Computed values

Calculations on a pair made of zirconium replacing aluminum and hafnium replacing aluminum in aluminium nitride (AlN) (charge +1, spin 1/2, about C1 symmetry, nucleus: Al with 4 N at 1.86 to 1.90 Å, 5.4 Å from the atom with the most spin) with r2SCAN on HSE06 geometries yield a quadrupole coupling constant CQ(²⁷Al) of -3.49 MHz and a spin density integrated over the atom's Voronoi cell of 0.005 electrons.